Simulation summary

| Formula | System | Theory | Bader charge of Rh (ground state) [e] | Bader charge of Rh (with the core hole, counting its charge) [e] |
|---|---|---|---|---|
| bare Rh(111) | surface Rh atom (bonded to 9 Rh, and to S of the adsorbate; 0.1 Å above the adsorbate-free surface's top heavy atom; one of 3 alike) beside adsorbed atomic S, coverage 1.01 per nm² | r2SCAN on r2SCAN+rVV10 geometries | 0.03 | -0.09 |